Computed values

rVV10 gives Sb substituting for Se (site 4 of 5) in Hf4S3Se5 in P3m1 (1 in 20) (remark: doubtful: the moment doesn't fit the electron count, so bands are partly filled on this k-mesh) a total spin magnetic moment of the cell of 0.556 μB and a highest spin moment of any atom of 0.166 μB. r2SCAN predicts that substitutional Ge on the As site in AsBa2BiCd in Cmc21 (substituted fraction x = 1/6) has a total spin magnetic moment of the cell of 0.921 μB and a highest spin moment of any atom of 0.306 μB. PBEsol predicts that Ta substituting for Mg in Mg2SiO4 in Fd-3m (1 in 8) has a total spin magnetic moment of the cell of 1 μB. r2SCAN gives substitutional N on the O site (5-fold site) in ytterbium orthochromite in Pnma (substituted fraction x = 1/24) (remark: 4f levels left out; 4f moments left out) a total spin magnetic moment of the cell of 23 μB and a highest spin moment of any atom of 2.815 μB. PBEsol gives Sn substituting for Sb in In4P2AsSb in P-4m2 (1 in 4) (remark: doubtful) a total spin magnetic moment of the cell of 0.254 μB and a highest spin moment of any atom of 0.050 μB. r2SCAN predicts that substitutional P on the O site (site 5 of 6) in bismuth tetratitanate in P-1 (substituted fraction x = 1/22) has a total spin magnetic moment of the cell of 1 μB and a highest spin moment of any atom of 0.203 μB. vdW-DF-cx predicts that a neutral K vacancy defect (6-fold site) in F2K3NaO6P2 in P-3m1 (periodic cell with 28 atoms) (remark: doubtful: the moment doesn't fit the electron count, so bands are partly filled on this k-mesh) has a total spin magnetic moment of the cell of 0.777 μB and a highest spin moment of any atom of 0.141 μB. PBEsol gives a neutral F vacancy defect (next to 1 Cd) in CdCsF5K2 in Immm (periodic cell with 36 atoms) a total spin magnetic moment of the cell of 1 μB and a highest spin moment of any atom of 0.122 μB. r2SCAN+D4 predicts that a neutral In vacancy defect (site 2 of 3) in AlIn3N4 in Pmn21 (periodic cell with 32 atoms) has a total spin magnetic moment of the cell of 3 μB and a highest spin moment of any atom of 0.656 μB. PBEsol predicts that a neutral Mg vacancy (site 1 of 3) in MgCdS2 in P3m1 (48-atom cell) (remark: doubtful: the moment doesn't fit the electron count, so bands are partly filled on this k-mesh) has a total spin magnetic moment of the cell of 1.761 μB and a highest spin moment of any atom of 0.364 μB. N12 gives a neutral Cs vacancy defect in Cs2F6KMo in Fm-3m (periodic cell with 30 atoms) a total spin magnetic moment of the cell of 8 μB and a highest spin moment of any atom of 2.407 μB. PBEsol predicts that substitutional Cr on the Bi site in rhombohedral AlBiO3 in R3c (substituted fraction x = 1/8) has a total spin magnetic moment of the cell of 3 μB and a highest spin moment of any atom of 2.848 μB. TASK gives substitutional In on the Si site in orthorhombic beryllium silicon nitride in Pna21 (substituted fraction x = 1/8) a total spin magnetic moment of the cell of 1 μB and a highest spin moment of any atom of 0.221 μB. AM05 predicts that substitutional Se on the Cl site (12-fold site) in Ba2Cl6Sr in P-62m (substituted fraction x = 1/36) has a total spin magnetic moment of the cell of 1 μB and a highest spin moment of any atom of 0.778 μB. HSE06+D3(BJ) gives substitutional Sb on the Se site (site 4 of 7) in Al3Ga5Se7Te in P3m1 (3.57% Sb substitution) (remark: doubtful) a total spin magnetic moment of the cell of 1 μB. r2SCAN gives substitutional Cu on the Mn site in F2MnSr2Te2 in P-4m2 (substituted fraction x = 1/4) (remark: doubtful: the moment doesn't fit the electron count, so bands are partly filled on this k-mesh) a total spin magnetic moment of the cell of 4.222 μB and a highest spin moment of any atom of 4.392 μB.